Calculated properties

## CN4Ta2W3 (P-6m2, no. 187), substitutional O impurity at the N site (ON) (next to 6 W), 25% O
DFT-PBEsol results
density of states within about 0.4 eV of the Fermi energy: 0.343 states/eV per atom

## ordered Zr0.5Hf0.5O2 (I-4m2, no. 119), substitutional Bi impurity at the Hf site (BiHf), 1 in 5
DFT-PBE results
a: 4.049 angstrom
c-axis lattice parameter: 10.83 angstrom
average nearest-neighbor distance at the 6-coordinate dopant site: 2.232 angstrom
ΔV_atom/V_atom: 2.522 %

## ordered Ge1.5Sn1.5N4 (C2, no. 5), neutral H interstitial (H_{i}), 28-atom cell
PBE+D3(BJ) results
calculated largest energy gap near the Fermi level: 0.507 eV
calculated highest occupied to lowest unoccupied eigenvalue gap: 0.000 eV

## Cd3Hg3Se2Te4 (P1, no. 1), substitutional Cl impurity at the Se site (ClSe) (site 1 of 2), 1 in 4
DFT (LDA) results
remark: doubtful: it includes the strain energy of another functional's geometry
energy of substitution: 0.12 eV

## TaAl intermetallic (Cmmm, no. 65), (010)-oriented surface, 6.3 Å film
DFT-PBE results
surface energy γ: 2.01 J m-2

## magnesium nickel carbide (Mg3NiC4) (Immm, no. 71), (010)-oriented surface, 10.8 Å film
DFT-PBEsol results
density of states within about 0.2 eV of the Fermi energy: 0.311 states/eV per atom

## zinc-blende NSc, (110)-oriented surface, 5.1 Å film
DFT-HSE06 results
calculated smallest valence-to-conduction band gap at the same k-point: 2.356 eV
experiment: bulk NSc (rock-salt, Fm-3m): smallest direct gap 2.1 eV

## monoclinic NiO4W, (001)-oriented surface, 9.9 Å film
SevenNet-0 (machine-learned potential) results
surface energy γ: 1.04 J m-2